Computed values

lanthanum rhodium nickel phosphide LaRhNiP2 (P4/nmm) by PET-OMat-S (machine-learned potential) → single-crystal elastic constant C44 98.50 GPa, polycrystalline Poisson's ratio ν (Hill average) 0.273, aggregate compressional wave velocity V_P 5.688 km s⁻¹, polycrystalline shear wave velocity 3.179 km s⁻¹, θ_D from the mean sound velocity 417.0 K
ordered Sn0.25Ge0.375Si0.375 (Amm2) by r²SCAN → cell length a 4.112 Å, b 8.196 Å, c lattice constant 11.66 Å
SrCa2YPt (P4/mmm), neutral Y vacancy, 30-atom cell by r²SCAN → average DOS within approximately ±0.4 eV of the Fermi level 0.820 states/eV per atom
zirconium titanium niobium nitride Zr2Ti2NbN5 (R3m), neutral Nb-on-Ti antisite (site 2 of 2), cell size N_atoms = 40 by MGGAC (remark: doubtful: the cells may differ in a second way, such as a distortion that only some of them made, so their differences needn't come from the stated change) → average DOS within approximately ±0.4 eV of the Fermi level 0.373 states/eV per atom